Computed values

Crystal; Space group; Method; Lowest zone-centre optic mode frequency (negative when imaginary) [cm⁻¹]
ordered Ba₀.₅Ca₀.₅Au; P4/mmm; DFT (PBEsol); 59.22